First-principles data

[r²SCAN] Cd3MgS2Se2 [Fmm2] (remark: without LO-TO splitting): highest phonon wavenumber at q = 0 (without LO–TO splitting) = 326 cm⁻¹
[r²SCAN] Au4RbKCs2Se4 [Imm2], +2% uniaxial strain along [100], other dimensions held (remark: without LO-TO splitting): highest phonon wavenumber at q = 0 (without LO–TO splitting) = 230 cm⁻¹